Computed values

crystal & space group & method & remark & result \\
\hline
Y₅RuCu₄ & P4/mmm & r2SCAN & metallic, and in good metals electrons carry most of the heat & Wiedemann–Franz electronic thermal conductivity at 300 K 28 W/(m·K); Pugh's ductility index (B/G) 2.09; P-wave velocity VP 4.54 km s⁻¹; shear wave velocity 2.45 km s⁻¹; average sound velocity 2.74 km s⁻¹; Debye temperature 297 K; minimum lattice thermal conductivity 0.70 W/(m·K) \\
pyrochlore Hg₂Ni₂SF₆ & - & r2SCAN+U & - & effective mass of electrons 0.45 m0 \\